DFT results

With r²SCAN+rVV10, we obtain for a near-interface Ga dangling bond with three N back-bonds at SiO<sub>2</sub> on both polar faces of Al<sub>0.25</sub>Ga<sub>0.75</sub>N (0.6 Å into the Al0.25Ga0.75N from interface 1, the metal face, (0001), of Al0.25Ga0.75N against SiO2, total charge 0, reaction: among the atoms of Ga-H + NH3, a step that breaks Ga-H, Ga-O and N-H and forms Al-N, Al-H, Ga-O and H-H) (remark: one path at one site in one model; a more direct path may be much lower; the H2 is bound to the site; not checked against measurements) an energy of the transition state relative to the neutral passivated site alone and NH3 in the gas of -0.11 eV.

With r²SCAN+rVV10, we obtain for the •Si≡Si3 defect near the Al<sub>2</sub>O<sub>3</sub>/Si(001) interface (0.9 Å into the Si from interface 1, the upper (001) face of Si against Al2O3, total charge 0, reaction: Si-H + NH3 → Si-NH2 + H2) (remark: one path at one site in one model; an end point may not be fully relaxed; more than one step, with one saddle converged; not checked against measurements) an energy of the transition state relative to the neutral passivated site alone and NH3 in the gas of 1.37 eV.